Within r2SCAN+rVV10, the ligand transfer F* + In(CH3)3 → CH3* + InF(CH3)2, which hands CH3 to a top Mg atom (originally bonded to 5 F) on MgF2(110) facet (surface area of 1.58 nm² per cell) (remark: this method missed its lab check on barriers; no saddle was found; the ligand ends on another atom) is found to have an activation energy from the adsorbed state of 2.96 eV. A surface Hf atom (bonded to 6 O, and to Cl of the adsorbate; 1.3 Å below the adsorbate-free surface's top heavy atom; one of 2 alike) beside reacted SiH3Cl (split into SiH3 (on O) and Cl (on Hf)) on bare m-HfO2(-111) surface (adsorbed at a surface density of 0.76 × 10¹⁴ per cm²) was studied in HSE06 ΔSCF on r2SCAN+rVV10 geometries (remark: its lab check passed, but had no case like this; other products may be lower; less sure for a transition metal in a compound), where its Hf 4f7/2 relative binding energy (substrate line set to zero) equals 0.16 eV. N_ad on acac/Ru(0001) with an acac areal density of 2.5 nm⁻² (1.59 nm² cell, acac: acetylacetonate) was studied in rev-vdW-DF2 (remark: this method missed its lab check on clean surfaces; the clean surface's cell may differ in width), where its adsorption energy difference from the bare surface (positive if weaker) equals 0.16 eV. An O atom (bonded to 2 Si of the surface; O-surface Si 1.62 to 1.64 Å) of reacted O3 (split into 2 × O (on Si) and O (on Ge and Si)) on Si0.5Ge0.5(100)-(2×1) with the dangling bond of every dimer atom saturated by one Cl (adsorbed at a surface density of 0.82 × 10¹⁴ per cm²) was studied in HSE06 ΔSCF on r2SCAN+rVV10 geometries (remark: not checked against measurements; one random arrangement of the alloy; other products may be lower), where its O 1s binding energy shift relative to O bonded to O in gas-phase O3 equals -4.57 eV. Within RPBE ΔSCF on r2SCAN+rVV10 geometries, an N atom (bonded to H and 2 C, and to Ir of the surface) of intact adsorbed HNEt2 on clean Ir(111) (adsorbed at a surface density of 0.98 × 10¹⁴ per cm²) (remark: not checked against measurements) is found to have a core-level N 1s binding-energy shift (relative to N bonded to H and 2 C in gaseous HNEt2, after adding the adsorbate-free surface's work function) of 0.62 eV. A La-on-Ga substitution in luzonite-type Ga0.75Al0.25As (ordered alloy) was studied in r2SCAN with HSE06 band edges, where its only stable charge state q equals 0.00 e. The band of the O-H stretch of hydrogen-bonded OH bonded to Si (the lower in wavenumber of 2 such; 2 modes per cell) at the reacting site before the step O-H* + SiMe3(NMe2) → O-SiMe3* + HNMe2 on α-quartz SiO2(0001) with a geminal silanol density of 9.7 nm⁻² (in-plane cell area of 1.4 nm²) was studied in rev-vdW-DF2, where its ⟨d⟩ of the stretching bonds equals 0.993 Å. A Ti atom (bonded to 4 N) of intact adsorbed Ti(NMe2)4 on clean W(110) (adsorbed at a surface density of 0.88 × 10¹⁴ per cm²) was studied in r2SCAN ΔSCF on r2SCAN+rVV10 geometries (remark: its lab check passed, but had no case like this; its calibration, in a metal, may not carry over; at best metastable, as a reacted form is lower; less sure for a transition metal in a compound), where its Ti 2p3/2 binding energy (referenced to the Fermi level, calibrated to one measured line) equals 454.77 eV. A surface Si atom (bonded to Si, and to 3 O of the adsorbate; 2.8 Å below the adsorbate-free surface's top heavy atom) beside reacted RuO4 (split into HORu (with H from the slab, on C) and 3 × O (on Si)) on CH3–Si(111) with 100% coverage of the atop sites (adsorbed at a surface density of 0.87 × 10¹⁴ per cm²) was studied in r2SCAN on r2SCAN+rVV10 geometries (remark: other products may be lower), where its Bader effective charge of silicon in the ground state equals 2.12 e and its Bader charge of Si with the core hole (hole charge included) equals 2.05 e. Within HSE06 on r2SCAN geometries, a hydroxyl's H at interstitial H (charge +1) in a-In–Ga–Zn–O with cation ratio In:Ga:Zn = 3:1:1 (remark: such values missed their lab check, which had only other elements; a learned potential made the glass; some sites aren't minima in HSE06; some sites include a lasting rearrangement of the glass) is found to have a magnitude of the ²H NQCC C_Q, 32-site average of 0.244 MHz, a ²H nuclear quadrupole coupling constant C_Q (absolute value, minimum over 32 sites) of 0.141 MHz, a largest absolute ²H quadrupole coupling constant C_Q among 32 sites of 0.305 MHz, a 1σ spread in the magnitude of C_Q(²H) across 32 sites of 0.041 MHz, a mean magnitude of the ²H quadrupolar coupling constant C_Q over the 5 sites whose O is bonded to 2 In and 1 Zn of 0.264 MHz and a site-averaged ²H quadrupolar coupling magnitude abs(C_Q) over 13 sites with the host O bonded to 3 In of 0.240 MHz. Within rev-vdW-DF2, an ordered monolayer of the thiol C12H26S (R-SH → RS* + ½ H2, R = dodecyl) on clean Al(111) (Γ = 3.63 molecules nm⁻², 1/cell) (remark: not checked against measurements; a thicker slab binds a little more weakly) is found to have an energy change per molecule on reaction of the gas with the uncoated surface (negative if energy is released) of -2.17 eV and an energy change per unit area on reaction of the gas with the uncoated surface (negative if energy is released) of -7.9 eV/nm². A surface Co atom (bonded to 9 Co, and to Cl of the adsorbate; 0.1 Å above the adsorbate-free surface's top heavy atom; one of 4 alike) beside reacted WOCl4 (split into Cl3OW (on Co) and Cl (on Co)) on bare Co(0001) (coverage 1.19 per nm²) was studied in r2SCAN ΔSCF on r2SCAN+rVV10 geometries (remark: its lab check passed, but had no case like this; its calibration, in a metal, may not carry over; other products may be lower; about the mean of a spin-split line), where its Co 2p3/2 binding energy (referenced to the Fermi level, calibrated to one measured line) equals 778.28 eV.